Computed values

1. amorphous 2:1:2 indium-gallium-zinc oxide, Zn atom (with a share of the trapped electrons; neighbours O at 1.97, 2.02 and 2.19 Å; nearest metal Ga at 2.55 Å; 1.58 Å from the defect) at an O vacancy (charge 0; the missing O was bonded to 1 In, 1 Ga and 1 Zn; nearest metals Ga at 1.5 Å, Zn at 1.6 Å, In at 2.2 Å, Zn at 3.3 Å and Zn at 3.4 Å): HSE06 ΔSCF on r²SCAN geometries (remark: not checked against measurements; a learned potential made the glass) Zn 2p binding energy relative to the average for zinc in the defect-free film 0.23 eV
2. the gas-phase reaction Zr(NMe2)2(OiPr)2 → Zr(NMe2)(OiPr)2 + NMe2: a collision-limit estimate on ωB97M-V//PBE0-D3(BJ) (remark: not checked against measurements) upper limit of log10 k∞ (k∞ in s⁻¹) at 200 °C -19.7, upper limit of log10 k∞ (k∞ in s⁻¹) at 300 °C -12.8, upper limit of log10 k∞ (k∞ in s⁻¹) at 400 °C -7.9
3. bixbyite In₂O₃ in Ia-3, scandium substituting for indium (Sc(In)), minimum-energy configuration at every charge state: DFT-HSE06 (remark: not checked against measurements) relaxation volume ΔV_rel of the +1 charge state, Fermi energy at the valence band edge -0.6 Å3, trace of the relaxation volume tensor for q = +1, EF at the CBM 5.4 Å3
4. NiAl (110) surface, bare before adsorption, with 8.7 × 10¹⁴ O atoms/cm² adsorbed, reaction H2O(g) → O(surface) + H2(g), 0.92 nm² supercell: r²SCAN+rVV10 (remark: this method missed its lab check; a rebuilt layer, which a real surface needn't reach; r2SCAN+rVV10's magnetism here may be an artefact) mean energy change of the reaction on going from zero to this coverage -1.33 eV
5. gaseous GaF2, name: gallium difluoride: binary-encounter-Bethe (BEB) theory on Hartree-Fock orbitals with an ωB97M-V threshold (remark: not checked against measurements) total electron ionization cross section at 12 eV 0.0829 Å², total electron ionization cross section at 15 eV 0.245 Å², total electron ionization cross section at 20 eV 0.830 Å², total electron ionization cross section at 30 eV 2.17 Å², total electron ionization cross section at 50 eV 3.62 Å², total electron ionization cross section at 70 eV 4.27 Å²
6. gas-phase reaction e + V(SH)₃ → SH⁺ + V(SH)₂ + 2e: r²SCAN-D4//ωB97X-D3(BJ) (remark: not checked against measurements) 0 K thermochemical threshold energy 13.54 eV
7. (Mg, Zr)-codoped w-GaN with Mg on 25% and Zr on 25% of cation sites, cell relaxed to zero stress, single Ga₂₄Mg₁₂Zr₁₂N₄₈ SQS, all units switched together via the layered hexagonal phase: r²SCAN+rVV10 (remark: not checked against measurements) barrier height for polarization switching 119.9 meV per formula unit, energy difference between the reversed and initial states at fixed dopant positions -0.4 meV per formula unit, spontaneous polarization Ps (half the switched charge along c) 106.0 μC cm⁻²
8. HfO₄Zr in P2₁, interstitial arsenic (Asᵢ), ordered alloy: DD-RSH-CAM (remark: a lower state may be missing; the guest may have taken a host atom's site; this method missed its lab check) ε(-1/-3) − Ev 4.51 eV, Ec − ε(-1/-3) 2.23 eV
9. amorphous-phase InGaZnO₄, O atom (bonded to 1 In, 1 Ga and 2 Zn; 3.70 Å from the defect) at interstitial H (charge -1; as H on metal; nearest metals Zn at 1.7 Å, In at 1.9 Å, Zn at 2.4 Å, In at 3.1 Å and Ga at 3.5 Å): DFT-r2SCAN (remark: such values missed their lab check; a learned potential made the glass; usually not the lowest form at this charge) C_Q(¹⁷O) -1.28 MHz, ηQ 0.25
10. adsorbed Si₂Cl₆ on Co/Si-terminated CoSi₂(110): detailed balance with unit sticking on rev-vdW-DF2 (remark: this method missed its lab check on binding energies) log10 k_des (s⁻¹) at 200 °C 11.5, log10 k_des (s⁻¹) at 300 °C 12.4, log10 k_des (s⁻¹) at 400 °C 12.9
11. aqueous-phase reaction between H₂O and SiH₃(GeH₃) forming SiH₃(OH) and GeH₄, undissociated solutes at 1 mol L⁻¹ in pure water, no explicit solvent molecules: ωB97M-V/C-PCM//B3LYP-D4 (remark: checked against only a few measurements) ΔG at 25 °C -72.0 kJ/mol
12. gaseous CoF2(NH2)⁺, sextet, cation of: amidodifluorocobalt: ωB97M-V//ωB97X-D3(BJ) (remark: the quartet is spin-contaminated, so the true gap may differ much; a ground state's spin is unsure) electronic energy difference E(quartet) − E(sextet) 0.11 eV
13. slab model of the tetragonal HfO₂ (110) surface (P42/nmc, free-standing, 6 cation layers), indexing cell 3.6 × 3.6 × 5.2 Å, surface cell 1×2, adsorbates: none, symmetry: constrained: r²SCAN+rVV10 (remark: this method missed its lab check; keeps its phase only while its symmetry is held) percent change in the distance between cation planes 1 and 2 with respect to the bulk (counting inward from each surface and averaging the two) -4.0 %, percent change in the distance between cation planes 2 and 3 with respect to the bulk (counting inward from each surface and averaging the two) 2.6 %, percent change in the distance between cation planes 3 and 4 with respect to the bulk (counting inward from each surface and averaging the two) -0.1 %
14. clean (0001) surface of ruthenium, reaction AlMe3 → AlMe2* + Me* (AlMe3 = trimethylaluminium) at a full inhibitor layer of bis(dimethylamino)dimethylsilane (bound by SiMe2(NMe2)2 → SiC6H17N2* + ½ H2; 1.9 per nm²), surface cell area 1.57 nm²: optB88-vdW//r²SCAN+rVV10 (remark: not checked against measurements; the inhibitors move aside, over an unknown barrier) ΔE, separated reactants → adsorbed products -0.76 eV
15. the gas-phase reaction Al(CH3O)(CH3)2 → Al(CH3O) + C2H6: rev-vdW-DF2//PBE0-D3(BJ) (remark: not checked against measurements) ΔH_rxn at 298 K 90.5 kJ/mol
16. reaction Ti(N(CH3)2)* → Ti* + N(CH3)2* on Si-terminated TiSi(210) (axes b < c < a): harmonic transition-state theory on rev-vdW-DF2 (remark: this method missed its lab check on barriers) log10(k1/s⁻¹), forward step, T = 200 °C 1.0, log10(k1/s⁻¹), forward step, T = 300 °C 3.2, log10(k1/s⁻¹), forward step, T = 400 °C 4.7, log10 of the reverse rate constant in s⁻¹ at 300 °C, per site at unit coverages 11.4
17. the gas-phase dissociative electron attachment e⁻ + NbOF3 → NbF3⁻ + O: B2GP-PLYP-D3(BJ)//ωB97X-D3(BJ) (remark: not checked against measurements; a ground state's spin is unsure) 0 K thermochemical threshold energy 6.87 eV
18. a-SiO₂ with a surface OH coverage of 4.1 per nm², reaction [C4H6O2]H* + RuO4 → [C4H6O2]ORuO2(OH)* at a full inhibitor layer of butanoic acid (bound by nPrCOOH + OH* → C4H7O2* + H2O; 3.4 per nm²), less one molecule per cell,, 1.45 nm² periodic slab, gas held at 10 Pa: transition-state theory on rev-vdW-DF2//r²SCAN+rVV10 (remark: not checked against measurements; one patch of a glass that a learned potential made; the slab has a lower form; with estimated vibrations) log10(net TOF / s⁻¹) at 150 °C, without competing reactions -7.1, log10(net TOF / s⁻¹) at 250 °C, without competing reactions -6.6, log10(net TOF / s⁻¹) at 350 °C, without competing reactions -7.4
19. SiO₂ (amorphous) on Ga₂O₃(010) (β phase), O atom (bonded to 3 Ga at 1.83 to 1.93 Å; 2.2 Å into the β-Ga2O3 from the interface) in a stack: PBEsol ΔSCF on HSE06 geometries (remark: atoms' shifts narrowly missed their lab check; one small model of the interface) O 1s XPS chemical shift from the mean line in the interior of the β-Ga₂O₃ layer 0.00 eV, initial-state part of the O 1s shift (relative to the mean line inside the β-Ga2O3) -0.17 eV, final-state (screening) part of the O 1s shift (relative to the mean line inside the β-Ga2O3) 0.17 eV
20. an isolated pair of neutral Sn and Pt atoms, lowest electronic state found, spin-unrestricted: scalar-relativistic r²SCAN net number of unpaired electrons at 1 Å 2, net number of unpaired electrons at 1.1 Å 2, net number of unpaired electrons at 1.2 Å 2, net number of unpaired electrons at 1.3 Å 2, net number of unpaired electrons at 1.4 Å 2, net number of unpaired electrons at 1.5 Å 0.00
21. B substitutional at the Sn site of freestanding single-layer 1T-SnS₂: rev-vdW-DF2 (remark: one charge is never the lowest in HSE06 (negative U); such values missed their lab check) ε(+1/0) − Ev 1.03 eV, Ec − ε(+1/0) 0.46 eV, CTL (+1/0) w.r.t. vacuum -5.92 eV, ε(0/-1) − Ev 1.36 eV, Ec − ε(0/-1) 0.12 eV, CTL (0/-1) w.r.t. vacuum -5.58 eV
22. gas-phase dissociation SiH2(SiMe3)⁻ → SiH2⁻ + SiMe3: ωB97M-V//ωB97X-D3(BJ) (remark: not checked against measurements) dissociation energy D_0 3.11 eV
23. diamond-cubic Ge, nitrogen–aluminum defect pair (N(Ge)–Al(Ge)), at the measured lattice, charge 0, atom: N with 1 Al at 2.01 Å and 3 Ge at 2.11 to 2.12 Å, part of the defect: r²SCAN ΔSCF (remark: such values missed their lab check; one k-point can split like atoms by about 0.3 eV) initial-state N 1s binding-energy shift with respect to the N_Ge defect with charge -1 1.47 eV
24. amorphous indium zinc oxide with an atomic In:Zn ratio of 1:2, Zn atom (neighbours O at 1.94, 1.94 and 1.99 Å; nearest metal Zn at 2.63 Å; 1.73 Å from the defect) at an O vacancy (charge +1; the missing O was bonded to 3 Zn; nearest metals Zn at 1.7 Å, Zn at 1.8 Å, Zn at 2.1 Å, Zn at 2.9 Å and Zn at 3.2 Å): HSE06 on r²SCAN geometries (remark: a learned potential made the glass; it may ionize in a larger cell; this form is never the stable one in HSE06) s-orbital spin population in the atom's PAW sphere 0.057 electrons, p contribution to the atom's net spin in its projector augmented-wave (PAW) sphere 0.056 electrons, d spin density integrated over the atom's PAW sphere 0.007 electrons
25. electron-attachment-induced cleavage of vapor-phase SiH₂F into neutral SiHF and the atomic hydrogen anion: B2GP-PLYP-D3(BJ)//ωB97X-D3(BJ) (remark: not checked against measurements) 0 K thermochemical threshold energy 1.97 eV
26. clean (110) surface of tungsten, reaction imidazole → N2C3H3* + H* (by N-H scission), surface cell area 1.13 nm²: RPBE//r²SCAN+rVV10 (remark: not checked against measurements) annealed-surface reaction energy, separated reactants to adsorbed products -1.40 eV
27. GaF₃ + AlH₃ → GaHF₂ + AlH₂F ligand-exchange transition state in the gas phase, step 2 of the 2-step singlet mechanism: ωB97X-D3(BJ) magnitude of the imaginary vibrational frequency 100 cm⁻¹, Hirshfeld fragment charge (first reactant) -0.29 e
28. 3C-SiC (F-43m) with P on 3.12% of the Si sites (1.5×10²¹ cm⁻³), periodic array of neutral dopants, at the undoped r2SCAN lattice, no spin-orbit coupling: DFT-r2SCAN (remark: not checked against measurements) doping-induced valence band edge shift (aligned at the host cores) -0.053 eV, spectral weight retained by the valence band edge 99 %, projection of the VBM state onto P 0.8 %, CBM shift upon doping, with host-core alignment -0.061 eV, conduction-band-edge spectral weight after doping 99 %, fraction of the conduction band edge state on phosphorus 4.4 %
29. V_O + 2 H near the a-Al₂O₃/a-InGaZnO₄ interface, a-InGaZnO₄ side of interface 1, d = 2.4 Å: DFT-r2SCAN (remark: one site in one model; a nearby site is lower; a lower state of another sort isn't counted; a lower structure may be missing; not checked against measurements) Eb relative to 2 free H atoms (positive if bound), at fixed charge q = +2 6.25 eV, Eb relative to 2 free H atoms (positive if bound), EF at the CBM of a-InGaZnO₄ 6.25 eV
30. corundum (Al₂O₃), hydrogen–silicon defect pair (Hᵢ–Si(Al)), minimum-energy configuration at every charge state: DFT-HSE06 (remark: the supercell may bias an open shell's anisotropy; not checked against measurements) change in charged-state formation energy at EF = VBM, q = -1, hydrostatic ΔV/V = -1.5% 241 meV, change in charged-state formation energy at EF = VBM, q = -1, hydrostatic ΔV/V = +1.5% -240 meV, formation enthalpy change of the defect in charge state -1 with -2% equibiaxial strain in the (001) plane, Fermi energy at the valence-band edge 491 meV, formation enthalpy change of the defect in charge state -1 with +2% equibiaxial strain in the (001) plane, Fermi energy at the valence-band edge -714 meV, formation energy at -1% strain under [100] uniaxial stress relative to the unstrained crystal, charge state -1, energetically most favourable orientation, Fermi level at the valence band maximum 84 meV, formation energy at +1% strain under [100] uniaxial stress relative to the unstrained crystal, charge state -1, energetically most favourable orientation, Fermi level at the valence band maximum -128 meV
31. rutile TiO2 with 1 Ta for Ti and 1 N for O in 8 formula units, lowest arrangement found, stress-free, space group Cm: DFT-PBEsol (remark: not checked against measurements) lowest non-acoustic phonon frequency at the gamma point (24-atom cell, LO-TO splitting omitted) 26 cm⁻¹, maximum zone-center optical frequency ω_max for the 24-atom cell excluding LO-TO splitting 848 cm⁻¹
32. monolayer MoS2, after adsorbing 11.5 H per nm², reaction 1/2 H2(g) → H(surface), 1.40 nm² cell: HSE06//r²SCAN+rVV10 (remark: not checked against measurements; a rebuilt layer, which a real surface needn't reach) mean energy change of the reaction on going from zero to this coverage 0.88 eV, mean energy of reaction for raising the coverage from 8.6 per nm² to this value 0.74 eV